{"formula": "amorphous SiO2 with 4.1 F per nm²", "case": "Cl atom (bonded to Si of the surface) of reacted BCl3 (split into BCl2 (on O) and Cl (on Si)), coverage 0.69 per nm²", "xc": "HSE06 ΔSCF on r2SCAN+rVV10 geometries", "remark": "its lab check passed, but had no case like this; one small patch, and a learned potential made the glass; the surface is metastable, as it has a lower form; other products may be lower", "core-level Cl 2p3/2 binding energy (from the vacuum level of the adsorbate-free surface, calibrated to one measured line) [eV]": 206.05}